Simulation summary

N2H4 on an otherwise clean Ti(0001) surface, coverage 0.84 × 10¹⁴ cm⁻², molecular state
functional: vdW-DF2
remark: at best metastable, as a reacted form is lower in r2SCAN+rVV10
shortest bond length between an N atom of the adsorbate and an Ti atom of the surface: 2.32 Å